Simulation summary

C diffusion along the Σ5 (310)[001] symmetric tilt grain boundary in fcc Cu | DFT-PBEsol (remark: the same calculation in r2SCAN missed its lab check) | activation energy Q for diffusion parallel to [001], incl. any defect formation: 0.77 eV | activation energy Q for diffusion parallel to [13̄0], incl. any defect formation: 1.14 eV | change in diffusion activation energy from bulk to boundary (direction of lowest activation energy): -0.43 eV | Qgb − Qv + E_seg (minimum over directions, E_seg < 0 for segregation): -1.38 eV